Calculated properties

Compound; Space group; System; Theory; Remark; Result
surface reaction cyclo[CH(SiH3)CHCHCHCH](ads) → Cp(ads) + SiH3(ads) on Si-terminated C49-TiSi2(021) (a < c < b setting); -; -; rev-vdW-DF2; "this method missed its lab check; the barrier may be too low, as DFT didn't follow the whole path"; "activation barrier from the adsorbed reactant 1.08 eV; energy of the transition state relative to the gas-phase reactant -0.66 eV"
amorphous InGaZnO4; -; In atom (bonded to 5 O at 2.08 to 2.31 Å), defect-free, quenched sample 7; LAK on r2SCAN geometries; "such values missed their lab check, which had only other elements; a learned potential made the glass"; quadrupole coupling C_Q of ¹¹⁵In 168 MHz
Ge(100)-(2×1) with 0.5 ML OH and 0.5 ML H (one of each on every dimer, OH all on one side of the row); -; "band of the rock of CH3 bonded to Si (mixed with the antisymmetric Si-C stretch of CH3 bonded to Si; the 2nd highest in wavenumber of 3 such; 2 modes per cell) at the reacting site after the step O-H* + SiMe3(NMe2) → O-SiMe3* + HNMe2, computational cell 1.3 nm² in area"; rev-vdW-DF2; "not checked against measurements; the product may have lower forms"; infrared intensity (per cell, field normal to the surface) 4.1 km/mol
4H-SiC; -; substitutional oxygen on the carbon site, lowest-energy configuration for each charge state; HSE06; not checked against measurements; "transition level above the valence band top at a hydrostatic volume change of -1.5% (+2/+1) 2.124 eV; transition level above the valence band top at a hydrostatic volume change of +1.5% (+2/+1) 2.007 eV; transition level above the valence band top at +2% biaxial strain in the (001) plane (+2/+1) 1.764 eV; transition level above the valence band top at -1% strain under uniaxial stress along [100] in the most favourable orientation (+2/+1) 1.974 eV; transition level above the valence band top at +1% strain under uniaxial stress along [100] in the most favourable orientation (+2/+1) 1.951 eV"
a-In–Ga–Zn–O with cation ratio In:Ga:Zn = 3:1:1; -; "O atom (bonded to 3 In and 1 Ga; 2.98 Å from the defect) at an O vacancy holding two H (charge 0; as two H on metals; the missing O was bonded to 2 In and 2 Zn; nearest metals Zn at 1.9 Å, In at 2.2 Å, Zn at 2.5 Å, In at 2.5 Å and Zn at 3.0 Å)"; LAK on r2SCAN geometries; "such values missed their lab check; a learned potential made the glass"; quadrupole coupling C_Q of ¹⁷O -1.46 MHz
Cu(CH3C(O)CHC(CH2)O)* → Cu* + CH3C(O)CHC(CH2)O* on θ-CuAl2(001) (Al termination); -; -; r2SCAN+rVV10//rev-vdW-DF2; the same calculation in rev-vdW-DF2 missed its lab check; activation barrier from the adsorbed reactant 0.28 eV
intermediate in the aqueous cleavage of the Si-Si bond of Si(SiH3)2F-SiH3 (a cluster model of silicon) by HF; -; "3 further explicit waters, etchant at 1 mol/L, associative path; at this point: adduct"; ωB97M-V/SMD//B3LYP-D4; -; "Si-Si Wiberg bond order (bond to the leaving group) 0.97; intrinsic atomic orbital charge on the central Si 0.57 e; intrinsic atomic orbital charge on the leaving Si 0.39 e"
Y-doped monoclinic HfO2 (P21/c) with Y on 18.8% of cation sites and charge-compensating vacancies on 4.69% of O sites; -; no applied stress, one SQS realization with cell contents Hf26Y6O61; HSE06 on r2SCAN+rVV10 geometries; "not checked against measurements; the polar phase is strongly distorted"; "highest filled level relative to the polar Pca21 phase's (aligned at the anions) -0.05 eV; lowest empty level relative to the polar Pca21 phase's (aligned at the anions) -0.20 eV"
unsupported 5-cation-layer (111) slab cleaved from ferroelectric o-HfO2 (Pca21); -; polar c axis, 4 NH substituting for O per face in a 45 Å² surface cell; r2SCAN+rVV10; not checked against measurements; "mean bond length of N bound to 4 cations (inside the film) 2.11 Å; mean Bader charge of N bound to 4 cations (inside the film) -1.67 e"
alpha-quartz SiO2; P3221; Pb on Si's site; HSE06; "spin-orbit coupling matters here, and is left out; a charge may not be stable; the host's gap may be too narrow"; "transition level above valence band (0/-1) 4.73 eV; transition level below conduction band (0/-1) 3.09 eV; transition level above valence band (-1/-2) 4.85 eV; transition level below conduction band (-1/-2) 2.98 eV"
gaseous ReOBr; -; name: bromooxorhenium; ωB97M-V//ωB97X-D3(BJ); not checked against measurements; "vertical ionization energy 8.98 eV; adiabatic ionization energy 8.93 eV; vertical electron affinity 1.83 eV; adiabatic electron affinity 2.16 eV; anion vertical detachment energy 2.34 eV"
c-Si; -; carbon-chlorine pair (C_Si–Cl_i), q = +1; r²SCAN; "such values missed their lab check; one k-point can split like atoms by about 0.3 eV; the frozen core may make Si's shifts 10 to 20% too large"; "initial-state Si 2p binding-energy shift from the perfect crystal (one atom 1.2 Å from the defect's centre) 1.63 eV; initial-state Si 2p binding-energy shift from the perfect crystal (one atom 2.4 Å from the defect's centre) 1.02 eV; initial-state Si 2p binding-energy shift from the perfect crystal (one atom 2.9 Å from the defect's centre) 0.98 eV; initial-state Si 2p binding-energy shift from the perfect crystal (one atom 3.0 Å from the defect's centre) 0.45 eV; initial-state Si 2p binding-energy shift from the perfect crystal (one atom 3.3 Å from the defect's centre, the 3rd highest in value of 3 sorts there) 0.43 eV; initial-state Si 2p binding-energy shift from the perfect crystal (one atom 3.3 Å from the defect's centre, the 2nd highest in value of 3 sorts there) 0.88 eV"
anatase TiO2 supercell of 12 formula units with 4 Ti replaced by Al and 2 O vacancies; -; most stable of the configurations tested, unstressed C2/c structure; DD-PBE0 on r2SCAN+rVV10 geometries; not checked against measurements; calculated band gap 5.2 eV
Ti2Rh; I4/mmm, tetragonal; monocrystalline with (110) top facet, current flow in the plane of that facet and normal to [1-10], zero surface specularity; r2SCAN + a Boltzmann size-effect model; "not checked against measurements; its bulk resistivity comes from a calculation that missed its lab check"; "square-wire resistivity at 295 K (5 nm wide) 72.5 μΩ cm; square-wire resistivity at 295 K (10 nm wide) 43.4 μΩ cm; square-wire resistivity at 295 K (20 nm wide) 28.6 μΩ cm"
a 6-atom Ti cluster on graphene; -; unreacted with the surface; PBEsol; the same calculation in r2SCAN+rVV10 missed its lab check; energy of the heaped or upright form less the flat-lying form -0.95 eV
cleavage of the Hf–O bond by aqueous OH⁻ in the Hf(OH)3-OHf(OH)3 cluster model of HfO2; -; 1 M etchant, +2 explicit H2O, hydrolytic cleavage; r2SCAN-D4/SMD//B3LYP-D4; "this method missed its lab check; the change with temperature is unreliable; the metal has fewer neighbors than in many solids, so may react far more easily than its film; the metal may hold too few waters; ωB97M-V's barriers on metals are below measured ones; forms with a further bridge, which can be much lower, were left out"; log10 of the Eyring rate per bond in s⁻¹ (80 °C, 1 mol/L of etchant) 5.2